Simulation summary

Q: What does DFT (r2SCAN) give for 3R-NbSe$_2$?
A: The largest hopping integral in the frontier d bands is 0.860 eV, the spread of the on-site energies of the frontier d orbitals is 2.24 eV, the frontier d-electron bandwidth W is 5.21 eV and the electronic dimensionality from the connectivity of the dominant hopping integrals is 2.

Task: estimate the DFT (r2SCAN) result for Ba2MoO4 (I4/mmm).
Answer: largest hopping integral in the frontier d bands 0.401 eV, spread of the on-site energies of the frontier d orbitals 0.01 eV, frontier d-electron bandwidth W 3.42 eV and electronic dimensionality from the connectivity of the dominant hopping integrals 2

Q: What does DFT (r2SCAN) give for corundum-type V$_2$O$_3$?
A: The largest hopping integral in the frontier d bands is 0.500 eV, the spread of the on-site energies of the frontier d orbitals is 0.19 eV, the frontier d-electron bandwidth W is 2.69 eV and the electronic dimensionality from the connectivity of the dominant hopping integrals is 3.

Q: What does DFT (r2SCAN) give for LiNb$_2$O$_5$ (Cmcm)?
A: The largest hopping integral in the frontier d bands is 0.423 eV, the spread of the on-site energies of the frontier d orbitals is 0.53 eV, the frontier d-electron bandwidth W is 2.91 eV and the electronic dimensionality from the connectivity of the dominant hopping integrals is 2.

Q: What does DFT (r2SCAN) give for CaMoO3 (P21/m)?
A: The largest hopping integral in the frontier d bands is 1.647 eV, the spread of the on-site energies of the frontier d orbitals is 0.41 eV, the frontier d-electron bandwidth W is 3.69 eV and the electronic dimensionality from the connectivity of the dominant hopping integrals is 0.00.

Q: What does DFT (r2SCAN) give for layered LiTiO$_2$?
A: The largest hopping integral in the frontier d bands is 0.463 eV, the spread of the on-site energies of the frontier d orbitals is 0.12 eV, the frontier d-electron bandwidth W is 2.72 eV and the electronic dimensionality from the connectivity of the dominant hopping integrals is 2.